Compound  Symmetry  System  Theory  Result
CaYIO6  P-31c  -  DFT-r2SCAN  density 4.64 g/cm³; energy above competing phases 37 meV/atom; cohesive energy 4.80 eV/atom
Bi2CdTe4  R-3m  no spin  r²SCAN+rVV10  density 7.51 g/cm³; cohesive energy 2.67 eV/atom
Zr6N5  C2/m  -  DFT-r2SCAN  density 7.06 g/cm³; energy above competing phases 0 meV/atom; cohesive energy 7.08 eV/atom; states at Fermi level 0.38 per eV per atom
CrCl2F  Immm  -  r²SCAN+U+rVV10  density 3.13 g/cm³; energy above competing phases 20 meV/atom
CoAs2O6  P-31m  -  DFT-r2SCAN  density 5.70 g/cm³; energy above competing phases -38 meV/atom; cohesive energy 4.37 eV/atom
rocksalt yttrium monoxide  -  no spin  r²SCAN+rVV10  density 6.37 g/cm³; cohesive energy 6.67 eV/atom; states at Fermi level 0.384 per eV per atom
Mn4OF6  P4_2/nmc  -  r²SCAN+U  density 4.39 g/cm³; energy above competing phases 4 meV/atom
Y2Zr3Ge4  Pnma  -  r²SCAN+rVV10  density 6.56 g/cm³; energy above competing phases 9 meV/atom; cohesive energy 5.76 eV/atom; states at Fermi level 0.57 per eV per atom